Calculations on the reaction PhPO3H2 → C6H6O3P* + H* (by C-H scission; PhPO3H2 = phenylphosphonic acid) on Mo (110), bare (supercell area of 1.12 nm²) with optB88-vdW//r2SCAN+rVV10 (remark: not checked against measurements) yield a final-state energy with products adsorbed, relative to reactants at infinite separation of -3.65 eV.
With RPBE//r2SCAN+rVV10, we obtain for the reaction Ga (adatom) + In (top layer) → Ga (top layer) + In (adatom) (an adatom's exchange into the top layer) on bare InN(10-10) surface (surface supercell of 1.61 nm²) (remark: not checked against measurements) a reaction energy of -1.04 eV and an E<sub>rxn</sub> to the product, at the best site located of -1.27 eV.
Calculations on the reaction O-H* + GeH4 → O-GeH3* + H2 on a-SiO<sub>2</sub> slab with 4.1 surface OH per nm² (supercell area of 1.45 nm²) with HSE06-D3(BJ)//r2SCAN+rVV10 (remark: not checked against measurements; one patch of a glass that a learned potential made; the slab has a lower form) yield a final-state energy with products adsorbed, relative to reactants at infinite separation of -0.25 eV, an overall energy change of reaction from isolated reactants to isolated products of -0.18 eV and a reaction energy for desorption of the gaseous product of 0.07 eV.
Calculations on CH<sub>2</sub>CN* → CH<sub>2</sub>* + CN* on Al/Co-terminated CoAl(110) with optB88-vdW//rev-vdW-DF2 (remark: not checked against measurements) yield a surface reaction energy ΔE, each adsorbate in its own cell of 0.16 eV.